Simulation summary

[DFT (r2SCAN)] monoclinic HfO2 (P21/c), interstitial Fe, net spin 2 μB at charge 0 and 1 μB at charge -1 (remark: the host also self-traps holes; from an extrapolated curve; such barriers missed their lab check, and real ones can be far lower): hole capture barrier from Marcus theory (initial charge state -1) = 2.37 eV
[hybrid DFT (HSE06)] anatase TiO2, Mn_Ti defect, total spin moment of 4 μB in the -1 charge state and 5 μB in the -2 charge state (remark: the carrier changes its orbital on the way; from an extrapolated curve; such barriers missed their lab check, and real ones can be far lower): non-radiative electron-capture barrier by Marcus theory, starting from charge state -1 = 0.10 eV
[DD-r2SCAN] wurtzite AlN (P63mc), Tc on Al's site, net spin 0 μB at charge 0 and 1 μB at charge -1, in a metastable form at charge -1 (remark: a lower electronic state was found; such barriers missed their lab check, and real ones can be far lower): non-radiative electron-capture barrier by Marcus theory, starting from charge state 0 = 0.37 eV
[DD-r2SCAN] cubic Y2O3, Ni_Y defect, 6-fold O-coordinated Y site, mean distance 2.28 Å, total magnetic moment 2 μB for q = -1 and 1 μB for q = -2, metastable configuration for q = -1 (remark: one vibration describes it poorly; a real capture probably passes through an excited state; from an extrapolated curve; such barriers missed their lab check, and real ones can be far lower): non-radiative electron-capture barrier by Marcus theory, starting from charge state -1 = 0.05 eV
[DD-r2SCAN] zinc-blende BAs, As_B defect, total spin moment of 1 μB in the +1 charge state and 0 μB in the 0 charge state (remark: such barriers missed their lab check, and real ones can be far lower): non-radiative electron-capture barrier by Marcus theory, starting from charge state +1 = 1.26 eV
[hybrid DFT (HSE06)] cubic In2O3, nearest-neighbor Vac_O–Vac_In pair, indium site having 6 oxygen neighbours, mean distance 2.19 Å, excess of spin-up over spin-down worth 1 μB at charge 0 and 0 μB at charge -1 (remark: one charge is never the lowest (negative U); the host also self-traps holes; such barriers missed their lab check, and real ones can be far lower): hole capture barrier from Marcus theory (initial charge state -1) = 0.02 eV
[DFT (r2SCAN)] diamond cubic Si, nearest-neighbor Te_Si–Se_Si pair, total spin moment of 0 μB in the +2 charge state and 1 μB in the +1 charge state (remark: such barriers missed their lab check, and real ones can be far lower): non-radiative electron-capture barrier by Marcus theory, starting from charge state +2 = 0.79 eV, hole capture barrier from Marcus theory (initial charge state +1) = 1.25 eV
[DFT (r2SCAN)] ZnGaInO4 (P2/m, monoclinic), nearest-neighbor Vac_Zn–Sn_Ga pair, no cation disorder, net spin moment per supercell 1 μB in charge state 0 and 0 μB in charge state -1 (remark: one charge is never the lowest (negative U); from an extrapolated curve; such barriers missed their lab check, and real ones can be far lower): non-radiative electron-capture barrier by Marcus theory, starting from charge state 0 = 0.87 eV, E_b,p (classical, CC diagram, q = -1 before capture) = 0.01 eV, hole capture barrier from Marcus theory (initial charge state -1) = 0.02 eV
[HISS] cubic GaAs, Sb_Ga defect, total spin moment of 0 μB in the +2 charge state and 1 μB in the +1 charge state (remark: such barriers missed their lab check, and real ones can be far lower): non-radiative electron-capture barrier by Marcus theory, starting from charge state +2 = 0.33 eV, E_b,p (classical, CC diagram, q = +1 before capture) = 0.89 eV, hole capture barrier from Marcus theory (initial charge state +1) = 0.79 eV
[DFT (r2SCAN)] zinc-blende SiGe (F-43m), P on Ge's site next to a vacancy of Ge, an ordered alloy, net spin 1 μB at charge 0 and 0 μB at charge -1 (remark: the same atoms are lower as another defect; it has rearranged away from the named sites; a lower electronic state was found; the carrier changes its orbital on the way; one vibration describes it poorly; from an extrapolated curve; such barriers missed their lab check, and real ones can be far lower): hole capture barrier from Marcus theory (initial charge state -1) = 0.05 eV
[HISS] ordered Hf0.5Zr0.5O2 (Pc, monoclinic), nearest-neighbor H_i–C_O pair, O site, CN = 2 Hf + 2 Zr, ⟨d⟩ = 2.19 Å, M = 1 μB (q = -2) and 0 μB (q = -3), metastable geometry for q = -2 (remark: one charge is never the lowest (negative U); the host also self-traps holes; such barriers missed their lab check, and real ones can be far lower): hole capture barrier from Marcus theory (initial charge state -3) = 1.63 eV
[DFT (r2SCAN)] 4H-SiC (P63mc), Si on C's site next to interstitial O, on the hexagonal site of C, net spin 0 μB at charge +2 and 1 μB at charge +1, in a metastable form at charge +1 (remark: one charge is never the lowest (negative U); other motions may carry the capture; such barriers missed their lab check, and real ones can be far lower): non-radiative electron-capture barrier by Marcus theory, starting from charge state +2 = 0.03 eV
[hybrid DFT (HSE06)] zinc-blende CdTe (F-43m), interstitial Te, net spin 1 μB at charge +1 and 0 μB at charge 0 (remark: other motions may carry the capture; such barriers missed their lab check, and real ones can be far lower): non-radiative electron-capture barrier by Marcus theory, starting from charge state +1 = 0.78 eV
[DD-r2SCAN] cubic ZnTe, Sn_Zn defect, total spin moment of 0 μB in the +2 charge state and 1 μB in the +1 charge state (remark: such barriers missed their lab check, and real ones can be far lower): non-radiative electron-capture barrier by Marcus theory, starting from charge state +2 = 1.43 eV, E_b,p (classical, CC diagram, q = +1 before capture) = 0.21 eV, hole capture barrier from Marcus theory (initial charge state +1) = 0.14 eV
[DFT (r2SCAN)] argutite (GeO2), Mo_Ge defect, total spin moment of 2 μB in the 0 charge state and 3 μB in the -1 charge state (remark: one charge would lose its carrier to a band; from an extrapolated curve; such barriers missed their lab check, and real ones can be far lower): non-radiative electron-capture barrier by Marcus theory, starting from charge state 0 = 0.47 eV, hole capture barrier from Marcus theory (initial charge state -1) = 1.70 eV
[HISS] monoclinic ZrO2 (P2_1/c, monoclinic), Cl_O defect, oxygen site having 3 zirconium neighbours, mean distance 2.09 Å, excess of spin-up over spin-down worth 1 μB at charge +2 and 0 μB at charge +1 (remark: one charge is never the lowest (negative U); from an extrapolated curve; such barriers missed their lab check, and real ones can be far lower): non-radiative electron-capture barrier by Marcus theory, starting from charge state +2 = 2.49 eV
[hybrid DFT (HSE06)] β-Ga2O3 (C2/m), Li on Ga's site next to a vacancy of O, on the Ga site with 6 O neighbours at a mean 2.00 Å and the O site with 3 Ga neighbours at a mean 1.87 Å, net spin 1 μB at charge -1 and 0 μB at charge -2, in a metastable form at charge -1 (remark: one charge is never the lowest (negative U); the host also self-traps holes; such barriers missed their lab check, and real ones can be far lower): hole capture barrier from Marcus theory (initial charge state -2) = 0.28 eV
[hybrid DFT (HSE06)] alpha-quartz SiO2 (P3_221, trigonal), nearest-neighbor H_i–Vac_Si pair, total spin moment of 0 μB in the -1 charge state and 1 μB in the -2 charge state (remark: a lower electronic state was found; one charge is never the lowest (negative U); one vibration describes it poorly; from an extrapolated curve; such barriers missed their lab check, and real ones can be far lower): non-radiative electron-capture barrier by Marcus theory, starting from charge state -1 = 0.03 eV
[hybrid DFT (HSE06)] sapphire (Al2O3), nearest-neighbor Vac_O–C_Al pair, net spin moment: 0 μB for charge +3, 1 μB for charge +2, metastable defect configuration for charge +3 (remark: one charge is never the lowest (negative U); the carrier changes its orbital on the way; such barriers missed their lab check, and real ones can be far lower): non-radiative electron-capture barrier by Marcus theory, starting from charge state +3 = 0.68 eV, E_b,p (classical, CC diagram, q = +2 before capture) = 0.15 eV, hole capture barrier from Marcus theory (initial charge state +2) = 0.12 eV
[DD-r2SCAN] wurtzite ZnO (P6_3mc, hexagonal), nearest-neighbor Vac_O–In_Zn pair, net spin moment: 0 μB for charge +3, 1 μB for charge +2, metastable defect configuration for charge +3 (remark: one charge is never the lowest (negative U); the pair isn't bound at some charges; one vibration describes it poorly; such barriers missed their lab check, and real ones can be far lower): non-radiative electron-capture barrier by Marcus theory, starting from charge state +3 = 0.28 eV, E_b,p (classical, CC diagram, q = +2 before capture) = 0.01 eV, hole capture barrier from Marcus theory (initial charge state +2) = 0.03 eV
[DFT (r2SCAN)] wurtzite GaN (P6_3mc, hexagonal), nearest-neighbor F_i–P_N pair, total spin moment of 1 μB in the 0 charge state and 0 μB in the -1 charge state (remark: one charge is never the lowest (negative U); from an extrapolated curve; such barriers missed their lab check, and real ones can be far lower): non-radiative electron-capture barrier by Marcus theory, starting from charge state 0 = 0.35 eV, E_b,p (classical, CC diagram, q = -1 before capture) = 0.03 eV, hole capture barrier from Marcus theory (initial charge state -1) = 0.00 eV
[DD-r2SCAN] diamond (C), nearest-neighbor H_i–B_C pair, total spin moment of 0 μB in the 0 charge state and 1 μB in the -1 charge state (remark: the pair isn't bound at some charges; other motions may carry the capture; one vibration describes it poorly; from an extrapolated curve; such barriers missed their lab check, and real ones can be far lower): hole capture barrier from Marcus theory (initial charge state -1) = 0.42 eV
[hybrid DFT (HSE06)] hexagonal La2O3 (P-3m1), C on O's site, net spin 1 μB at charge +1 and 2 μB at charge 0, in a metastable form at charge +1 (remark: one charge is never the lowest (negative U); a lower electronic state was found; such barriers missed their lab check, and real ones can be far lower): non-radiative electron-capture barrier by Marcus theory, starting from charge state +1 = 2.47 eV
[HISS] β-Si3N4, nearest-neighbor C_Si–Al_Si pair, net spin moment: 1 μB for charge 0, 0 μB for charge -1, metastable defect configuration for charge -1 (remark: such barriers missed their lab check, and real ones can be far lower): hole capture barrier from Marcus theory (initial charge state -1) = 0.35 eV
[hybrid DFT (HSE06)] GaSb-I, Vac_Sb defect, total spin moment of 1 μB in the 0 charge state and 0 μB in the -1 charge state (remark: one charge is never the lowest (negative U); the same atoms are lower as another defect; one vibration describes it poorly; from an extrapolated curve; such barriers missed their lab check, and real ones can be far lower): non-radiative electron-capture barrier by Marcus theory, starting from charge state 0 = 0.00 eV, E_b,p (classical, CC diagram, q = -1 before capture) = 0.00 eV, hole capture barrier from Marcus theory (initial charge state -1) = 0.00 eV